DFT results

a substrate-free ZrO2 film 6 cation layers thick, cut parallel to the (111) plane of the monoclinic P21/c crystal (unpassivated slab, 1 Ge in place of Zr per 49 Å² in-plane cell, dopants in the innermost layers) was studied in one-shot HSE06 on r²SCAN+rVV10 orbitals and geometries (remark: not checked against measurements), where its solution energy E_sol of Ge from rutile-type GeO2, with release of monoclinic ZrO2 equals 1.129 eV per Ge. a free-standing (010) slab of polar orthorhombic (Pca21) Hf0.5Zr0.5O2 with 6 cation layers (polar axis c, Hf and Zr in alternate planes, 2×1 cell, bare, doped with 1 Ge for Hf per 53 Å² cell, dopants in the second cation layer) was studied in one-shot HSE06 on r²SCAN+rVV10 orbitals and geometries (remark: not checked against measurements), where its solution energy E_sol of Ge from rutile-type GeO2, with release of monoclinic HfO2 equals -0.197 eV per Ge.